With binary-encounter-Bethe (BEB) theory on Hartree-Fock orbitals with an ωB97M-V threshold, we obtain for gaseous TiCl2(OEt) (name: dichloro(ethoxo)titanium) (remark: not checked against measurements; Hartree-Fock's electronic state may differ from DFT's) a maximum total ionisation cross section by electron impact of 16.3 Å² and an E(σ$_{max}$) for electron-impact ionization of 76 eV. With binary-encounter-Bethe (BEB) theory on Hartree-Fock orbitals with an ωB97M-V threshold, we obtain for gaseous IMe (name: 1,3-dimethylimidazol-2-ylidene) a maximum total ionisation cross section by electron impact of 15.1 Å². Calculations on F at an interstitial site in zinc-blende AlAs with HSE06 yield a d$_{min}$(F–Al), q = +1 of 1.74 Å and a d$_{min}$(F–Al), q = -1 of 2.06 Å. With RPBE on r²SCAN geometries, we obtain for an Al atom occupying an Ta site in amorphous Cu$_{50}$Ta$_{50}$ (averaged over the different sites) (remark: not checked against measurements; a learned potential made the glass; only 2 sites gave a value) an E$_{sub}$ (vs. bulk Al and bulk Ta) of -0.43 eV. Calculations on an O atom (bonded to 1 In and 2 Ga; 3.05 Å from the defect) at interstitial H (charge -1; as H on metal; nearest metals Ga at 1.6 Å, In at 2.3 Å, Zn at 2.7 Å, Ga at 3.0 Å and Ga at 3.0 Å) in a-InGaZnO$_{4}$ (low density, 4.75 g/cc) with r2SCAN (remark: such values missed their lab check; a learned potential made the glass; usually not the lowest form at this charge; includes a lasting rearrangement of the glass) yield a ¹⁷O NMR quadrupolar coupling parameter C_Q of 5.24 MHz and an asymmetry parameter of the nuclear quadrupole interaction of 0.65. Calculations on P21/c ZrO$_{2}$ with 12.5% of the cations replaced by Ce (in-plane lattice fixed to the polar phase's (111) plane at +2% biaxial strain, most stable orientation of this phase, one Zr$_{28}$Ce$_{4}$O$_{64}$ special quasirandom structure) with r²SCAN+rVV10 yield an average Born effective charge of Ce of 5.65 e, an average Born effective charge of Zr of 5.37 e and an average Born effective charge of O of -2.70 e. Calculations on Mg(EtCp)2 adsorbed on α-cristobalite SiO2(101) with 4.9 single silanols per nm² (non-dissociative adsorption, θ = 0.61 nm⁻²) with rev-vdW-DF2//r²SCAN+rVV10 (remark: the same calculation in r2SCAN+rVV10 missed its lab check) yield an electronic adsorption energy ΔE$_{ads}$, exothermic negative of -0.80 eV. With PBEsol on rescaled r²SCAN geometries, we obtain for an unsupported Ø 1.04 nm nanowire with [110] axial orientation, made of Au (#225) (14 atoms/cell) (remark: this method missed its lab check on elements' work functions) an electron work function of 5.17 eV. Calculations on a surface N atom (bonded to 3 Al, and to Si of the adsorbate; 0.1 Å above the adsorbate-free surface's top heavy atom) beside reacted SiH(NMe2)3 (split into C4H13N2Si (on Al and N) and C2H6N (on Al)) on clean AlN(10$\bar{1}$0) (coverage = 1.08/nm2) with HSE06 ΔSCF on r²SCAN+rVV10 geometries (remark: its lab check passed, but had no case like this; other products may be lower) yield a BE(N 1s) relative to E$_{vac}$ of the surface prior to adsorption (single-line experimental calibration) of 402.01 eV and a N 1s core-level shift with respect to the substrate line of 0.89 eV. Calculations on an O atom (bonded to 3 Ga; 3.29 Å from the defect) at an O vacancy holding one H (charge -1; as H on metal; the missing O was bonded to 2 Ga and 1 Zn; nearest metals Ga at 1.2 Å, Ga at 1.8 Å, Zn at 2.5 Å, Ga at 3.3 Å and Ga at 3.3 Å) in gallium zinc oxide (amorphous, 5 Ga per 1 Zn) with HSE06 on r²SCAN geometries (remark: such values missed their lab check; a learned potential made the glass; metals trap two of the electrons, and in HSE06 such forms are almost never as stable as charge +1) yield a ¹⁷O NMR quadrupolar coupling parameter C_Q of 5.07 MHz. Calculations on iridium interstitial in amorphous W$_{36}$Si$_{14}$N$_{50}$ (relaxation started from the biggest holes in the network, averaged over sites) with RPBE on r²SCAN geometries (remark: the same calculation in r2SCAN missed its lab check; a learned potential made the glass; other atoms move most in some hops; the glass settled further at some sites; single hops understate the barrier to diffusion) yield a single-hop diffusion barrier, easiest hop of 1.22 eV and an E$_{sol}$(TS) of the lowest-barrier hop, ref. bulk Ir of 1.91 eV. With LAK on r²SCAN geometries, we obtain for a Zn atom (bonded to 4 O at 1.89 to 2.08 Å) in amorphous multicomponent oxide with In, Ga and Zn cations in a mole ratio of 1:1:4 (pristine, quenched model 4) (remark: such values missed their lab check; a learned potential made the glass) a ⁶⁷Zn NQCC (C_Q) of -21.5 MHz. Calculations on the gas-phase ion-pair formation e⁻ + Al(vinyl)Cl2 → AlCl2⁻ + C2H3⁺ + e⁻ with B2GP-PLYP-D3(BJ)//ωB97X-D3(BJ) (remark: not checked against measurements) yield an E$_{th}$ (thermochemical, 0 K) of 10.24 eV. Calculations on the aqueous cleavage of the Si-Si bond of Si(BH3⁻)(SiH3)(OH)-SiH3 (a cluster model of silicon with boron) by HF (extra explicit H2O: 3, etchant: 1 mol/L, pathway: direct, no adduct) with PBE0-D3(BJ)/SMD//B3LYP-D4 (remark: this method missed its lab check) yield a Gibbs free energy of the reactant complex relative to the separated reactants at 25 °C of 13.4 kJ mol⁻¹, a Gibbs energy of the first transition state relative to the separated reactants (Si-F forms, Si-Si breaks and 2 H transfers, 25 °C) of 103.1 kJ/mol, a G(intermediate) − G(separated reactants) at 25 °C (bond broken, new group on the center) of 67.3 kJ mol⁻¹ and a Gibbs free energy of the product complex relative to the separated reactants at 25 °C of -71.2 kJ mol⁻¹. Calculations on the reaction Al-O + H2S → Al-SH + H-O of one molecule with one Al-O bond in non-crystalline Al$_{2}$O$_{3}$ (single reaction site chosen for low E$_{TS}$ and low E$_{product}$, 1.88 Å bond, first shell of attacked Al: 5 O, of leaving O: 3 Al, θ at O = 94° and 131° relative to the bond) with PBE0-D3(BJ) on r²SCAN+rVV10 geometries (remark: barely checked against measurements; a learned potential made the glass; other bonds change too; probably about 0.2 eV too low, to judge by coupled cluster on molecules; the search is unsure in glasses with a metal; the attacked bond doesn't fully break; a higher saddle may lie on the way) yield an E$_{TS}$ (vs. free gas + empty glass) of 0.56 eV and a transition-state energy above the molecule's lowest state beside the bond of 0.31 eV. Experimentally, NiSi (Pnma) has a work function of 4.84 eV (approximate value). With RPBE//rev-vdW-DF2, we obtain for a (001)-oriented surface of NiSi (#62) (outer planes as cut: Ni/Si/Si/Ni at depths of 0.0/0.6/1.5/2.1 Å, axes: 5.2 × 3.4 × 5.6 Å) (remark: not checked against measurements) a work function Φ of 4.23 eV. With LAK on r²SCAN geometries, we obtain for an O atom (neighbours Zn at 2.01 Å (which has 4 O), In at 2.10 Å (5 O), In at 2.12 Å (3 O); 2.85 Å from the defect) at an O vacancy (charge +1; the missing O was bonded to 1 In and 2 Zn; nearest metals In at 1.4 Å, Zn at 2.5 Å, Zn at 2.8 Å, In at 3.0 Å and Zn at 3.2 Å) in amorphous multicomponent oxide with In, Ga and Zn cations in a mole ratio of 2:1:3 (remark: a learned potential made the glass; this form is never the stable one in HSE06) a s-orbital spin population in the atom's PAW sphere of 0.007 electrons and an atomic p spin population (PAW sphere) of 0.069 electrons. With scalar-relativistic r²SCAN, we obtain for an isolated neutral Al–La atom pair (lowest electronic state found, positive when La carries the partial positive charge) an electric dipole moment μ(r = 0.6 Å) of 3.09 D, an electric dipole moment μ(r = 0.7 Å) of 3.63 D, an electric dipole moment μ(r = 0.8 Å) of 5.08 D, an electric dipole moment μ(r = 0.9 Å) of 5.85 D, an electric dipole moment μ(r = 1 Å) of 5.80 D and an electric dipole moment μ(r = 1.1 Å) of 5.04 D. With optB88-vdW//rev-vdW-DF2, we obtain for a MeCp overlayer on Rh(111) (lateral cell area: 1.01 nm²) (remark: not checked against measurements) a mean formation energy per adsorbate at 1.0 per nm², against CH$_{4}$(g) and H$_{2}$(g) of 4.12 eV, a mean formation energy per adsorbate at 2.0 per nm², against CH$_{4}$(g) and H$_{2}$(g) of 4.23 eV and a mean formation energy per adsorbate at 3.0 per nm², against CH$_{4}$(g) and H$_{2}$(g) of 4.56 eV. With ωB97M-V/SMD//B3LYP-D4, we obtain for the intermediate in the aqueous cleavage of the Si-O bond of Si(OH)2(O⁻)-OSiH3 (a cluster model of SiO2 in an alkali) by water (3 further explicit waters, in pure water, associative path; at this point: adduct) a Si-O Wiberg bond order (bond to the leaving group) of 0.54, an IAO atomic charge at the Si centre of 1.86 e and a q$_{IAO}$(leaving O) of -1.05 e. With r²SCAN+rVV10, we obtain for Sb cluster with 2 atoms on Mo(110) (lowest-energy flat-lying configuration) a shortest Sb-Sb internuclear distance in the cluster of 3.38 Å, a closest contact with a surface Mo atom of 2.70 Å, a cluster net charge from Bader analysis of -0.65 e, a sum of the Hirshfeld spin moments of the cluster atoms of 0.0 μ_B and a cluster–support adhesion energy, E$_{adh}$ (gas-phase cluster fixed in the adsorbed geometry as reference, positive for binding) of 8.35 eV. Calculations on zinc blende AlN with B on 12.5% of the cation sites (stress-free, one quasi-random Al42B6N48 cell) with r2SCAN (remark: not checked against measurements) yield a ΔE relative to wurtzite of 39.8 meV per formula unit. Calculations on the reaction Si-N + HCl → Si-Cl + H-N of one molecule with one Si-N bond in amorphous SiCN:H dielectric whose H atomic fraction is 39% (represented by Si$_{36}$N$_{22}$C$_{28}$H$_{54}$) (at one 1.79 Å bond picked for a low product and as typical, with the attacked Si bonded to 4 N, and the leaving N to 3 Si at angles of 112° and 127° to the bond) with r²SCAN+rVV10 (remark: the glass is a bond-switching model) yield a change in zero-point energy on forming the prereaction complex from the gas-phase molecule and the empty glass of 0.02 eV and a zero-point contribution to the energy of reaction (referenced to the isolated molecule and pristine glass) of 0.16 eV. Calculations on an isolated pair of neutral Lu and Au atoms (lowest electronic state found, classical scattering by the repulsive part of the potential, Au striking Lu at rest, by laboratory energy) with scalar-relativistic r²SCAN (remark: not checked against measurements) yield a nuclear stopping cross-section ε$_{n}$ at an incident energy of 213 eV of 565 eV Å², a nuclear stopping cross-section ε$_{n}$ at an incident energy of 638 eV of 1140 eV Å², a nuclear stopping cross-section ε$_{n}$ at an incident energy of 2126 eV of 2290 eV Å² and a nuclear stopping cross-section ε$_{n}$ at an incident energy of 6377 eV of 4070 eV Å². Calculations on the aqueous reaction HCl + Ti(OH)3(NHTi(OH)3) → Ti(OH)3(NH2) + TiCl(OH)3 (undissociated molecules at 1 mol/L in pure water, no explicit solvent) with r²SCAN-D4/SMD//B3LYP-D4 (remark: checked against only a few measurements) yield a free energy of reaction ΔG$_{r}$ (T = 25 °C) of -114.1 kJ mol⁻¹. With ωB97M-V//r²SCAN+rVV10 with a CCSD(T) cluster correction, we obtain for the reaction GeH4(g) + Cl* → H* + GeH3Cl(g) (exchange with a surface group; the two bonds swap partners) at a surface Si atom on Si(001)-(2×1)-Cl surface with the in-plane lattice strained +3.0% from its unstrained value (lateral cell area of 2.51 nm²) (remark: not checked against measurements) an adsorption energy before reaction (negative if bound) of -0.14 eV, a net reaction energy including product desorption, from separated reactants to separated products of 0.26 eV, a reaction energy ΔE, separated reactants → adsorbed products (before desorption) of -0.05 eV and a desorption energy of the volatile product of 0.30 eV. With ωB97M-V/SMD//B3LYP-D4 with no outer waters, we obtain for [Ti(C$_{2}$H$_{4}$NO$_{2}$)(OH)$_{3}$(H$_{2}$O)] (solvent: water) (distorted octahedral, singlet, ligand bound by 1 O on N and 1 carbonyl O, protonated at amide N; ligand, in any protonation state: acetohydroxamate) an IAO charge on Ti of 1.46 e, an intrinsic atomic orbital charge on the acetohydroxamate ligand of -0.37 e, an IAO charge per coordinated OH group (avg.) of -0.41 e, an intrinsic atomic orbital (IAO) charge of the aqua ligand of 0.12 e and a q$_{IAO}$(most positive H) of 0.427 e. Calculations on gaseous TiCpCl2 (name: dichloro(cyclopentadienyl)titanium) with ωB97X-D3(BJ) yield a min. Ti-C distance (centre to ligand) of 2.312 Å, a largest Ti–C separation between centre and ligand of 2.341 Å, a distance from central Ti to ligand Cl of 2.232 Å, a ∠Cl–Ti–Cl of 115 deg, a minimum Cl–Ti–Cp angle of 121 deg and a largest Cl–Ti–Cg angle (Cg = Cp ring centroid) of 123 deg. Calculations on the reaction Hf* + 4 Cl* + CH3OH(g) → Hf vacancy + HfCl3(OCH3)(g) + HCl(g) at a top Hf atom (originally bonded to 4 O and 3 Cl) on m-HfO$_{2}$($\bar{1}$11) chlorinated to 9.2 Cl per nm² (A = 1.31 nm² per surface cell) with HSE06-D3(BJ)//r²SCAN+rVV10 (remark: r2SCAN+rVV10 missed its lab check on which materials etch; includes the strain of a crowded layer; may include a rearrangement of the surface) yield a total reaction energy per atom removed of 1.95 eV. With RPBE, we obtain for a 2-atom Au cluster on the bare ZrN(100) surface (lowest total energy among the structures sampled, no cluster-surface reaction) (remark: the same calculation in r2SCAN+rVV10 missed its lab check) a cluster binding energy per atom vs. separated adatoms on the surface (positive = bound) of -0.07 eV, an E$_{detach}$ (one atom to an isolated adatom) of -0.14 eV, an E$_{f}$/atom, referenced to the bulk metal of -0.11 eV and an E$_{b}$/n relative to isolated gas-phase atoms (positive = bound) of 2.57 eV. With PBEsol on r²SCAN geometries, we obtain for an extra Ir atom in amorphous Ni50Ta50 (relaxed from the largest voids, mean over sites) (remark: not checked against measurements; a learned potential made the glass) an E$_{sol}$ (ref. bulk Ir) of -0.44 eV and an E$_{sol}$(TS) of the lowest-barrier hop, ref. bulk Ir of 1.27 eV. Calculations on wurtzite AlN:B with 25% cation substitution and B columns running along the c axis (Al$_{36}$B$_{12}$N$_{48}$ cell at zero stress, most favorable ferroelectric switching path found without constraints in 48 formula units) with r²SCAN+rVV10 yield a volume per cation at the transition state of 18.70 Å^3, a c/a (TS) of 1.639 and a calculated bandgap (at the transition state) of 4.23 eV.